First-principles data

At the GGA-PBEsol level, PbSnSi2Ge4 (I-4) (remark: doubtful: it includes the strain energy of another functional's geometry) shows a ΔH_mix relative to SnSiGe2 (I-42d) and PbSiGe2 (I-42d) of 1.734 meV atom⁻¹.